Calculations on Si diffusion along the Σ3 (110) twist grain boundary in bcc Mo with r2SCAN (remark: this method missed its lab check) yield a segregation energy from its most stable site in bulk Mo (negative if bound) of -0.13 eV.